First-principles data

tin copper oxide (SnCuO$_{2}$) [P4/nmm, tetragonal] by rev-vdW-DF2 => E$_{form}$ -0.99 eV per atom
FePtMn2 [F-43m] by DFT-PBEsol => E$_{form}$ 0.10 eV per atom
Cd$_{2}$SeTe [Pmn2$_{1}$, orthorhombic] by PBEsol+D3 => E$_{form}$ -0.38 eV per atom
ruthenium iridium germanide (RuIrGe) [P4/nmm, tetragonal] by SevenNet-l3i5 (machine-learned potential) (remark: doubtful: it relaxed to a cell whose proportions differ from the given one's by over 8%) => E$_{form}$ -0.05 eV per atom
CoB$_{2}$Si$_{12}$ [Imma, orthorhombic] by DFT-PBE => E$_{form}$ 0.29 eV per atom
intermetallic AuCdSn$_{2}$ [P$\bar{6}$m2, hexagonal], ordered P$\bar{6}$m2 structure with 25% unlike-atom pairs by DFT-PBE => E$_{form}$ -0.04 eV per atom
Hf$_{4}$Se$_{3}$S$_{5}$ [Cm, monoclinic], ordered Cm structure with 58% unlike-atom pairs by PBEsol+D3(BJ) => E$_{form}$ -1.56 eV per atom
cobalt nickel fluoride (CoNiF$_{4}$) [Cmmm, orthorhombic] by optB88-vdW (remark: doubtful: it includes the strain energy of another functional's geometry) => E$_{form}$ -1.92 eV per atom